Computed values

r²SCAN+rVV10 run on AcSCl in R-3m finished: B_0 = 58 GPa
DFT (r2SCAN) run on rhombohedral TiMg22Li3Ge13 in R3 finished: B_0 = 54 GPa
DFT (r2SCAN) run on orthorhombic PbRh4FeMn2 in Pmmn finished: B_0 = 182 GPa
DFT (r2SCAN) run on rhombohedral WTa3In3KO12 in R-3m finished: B_0 = 143 GPa